Calculated properties

Task: estimate the DFT (PBEsol) result for orthorhombic Nb-Pd compound NbPd₂ (#63) (using the NbNi₂ cell parameters).
Answer: average DOS within approximately ±0.2 eV of the Fermi level 0.683 states/eV per atom, Drude plasma energy ħω_p averaged over directions 5.030 eV and mean ρ0 × λ over crystal directions 9.148 10⁻¹⁶ Ω m²

Q: What does HISS give for tetragonal CuRb₅O₂Te (#123)?
A: The bulk elastic modulus is 23 GPa.

Task: estimate the DFT (r2SCAN) result for cubic aluminium niobate (#216).
Answer: length of lattice vector a 8.273 Å, crystal density 2.157 g/cm³ and avg. NN distance rNN 1.762 Å

Q: What does PET-OMAD-S (machine-learned potential) give for tetragonal In₂CdSiAs₄ (#121)?
A: The formation energy from the elements is -0.1 eV per atom.

Q: What does N12-SX give for monoclinic ZnHgWO₄ (zinc mercury tungsten oxide) (#9)?
A: The calculated E_gap is 2.9 eV.

Task: estimate the r2SCANh result for rhombohedral CaSb₂SnO₆ (#146) ([11̄00], [0001] shear strain component = +0.75%).
Answer: calculated E_gap 4.3 eV

Task: estimate the DFT (r2SCAN) result for Y4SeO3F4 (I4mm).
Answer: mean clamped-ion dielectric constant 4.327, n_avg (long-wavelength limit, mean over directions) 2.080 and birefringence Δn (ne − no) -0.154

Q: What does PET-OMat-S (machine-learned potential) give for ZrVGe (I4/mmm)?
A: The formation energy from the elements is -0.7 eV per atom.

Task: estimate the PET-OMat-S (machine-learned potential) result for monoclinic BiAg₂AsO₆ (#5) (uniaxially strained by +2.4% along [100]).
Answer: mean atomic volume 15 Å³/atom

Task: estimate the hybrid DFT (HSE06) result for SrMgAg5 (I-4m2) (+1.5% uniaxial strain along [001], other dimensions held).
Answer: average DOS within approximately ±0.2 eV of the Fermi level 0.372 states/eV per atom, energy relative to the unstrained structure 1.413 meV per atom and σ (uniaxial, tension positive) 1.345 GPa

Task: estimate the PET-OMAD-S+D3(BJ) (machine-learned potential) result for monoclinic copper aluminum telluride (#6) (under 2 GPa).
Answer: lowest q = 0 optical phonon frequency ν_opt (minus sign if imaginary) 42.10 cm-1

Q: What does DFT (LDA) give for CdMgTe2 (P4/mmm)?
A: The average DOS within approximately ±0.2 eV of the Fermi level is 0.322 states/eV per atom and the Fermi velocity averaged over the Fermi surface is 4.414 10⁵ m/s.

Task: estimate the MS-B86bl result for hexagonal Zr₄GaSnC₂ (zirconium gallium tin carbide) (#187).
Answer: mean atomic volume 18 Å³/atom

Q: What does DFT (PBEsol) give for tetragonal Zr₄CN₃ (#139)?
A: The intrinsic resistivity at 300 K is 13 μΩ·cm.

Task: estimate the SevenNet-0 (machine-learned potential) result for cubic TaNb₃Co₄Si₄ (tantalum niobium cobalt silicide) (#215).
Answer: bulk elastic modulus 204 GPa

Q: What does hybrid DFT (HSE06) give for tetragonal Zr₂Ge (zirconium germanide) (#129)?
A: The average DOS within approximately ±0.4 eV of the Fermi level is 0.574 states/eV per atom.